- cobalt (Fm3̄m, No. 225), Cu impurity on the (111) surface, unreconstructed, with the B step (close-packed, with a triangular microfacet), on the vicinal (332) surface with terraces 11.3 Å wide, one Cu per 7.3 Å of step, with Cu in place of a top-layer Co atom at the step's foot: RPBE on rescaled PBEsol geometries local magnetic moment on Cu 0.1 μ_B